Computed values

At the OFR2 level, NiAuBi2 [P-3m1] (with the lattice vectors of NiAuSn2) shows a DOS within ~0.2 eV of EF of 0.408 states/eV per atom.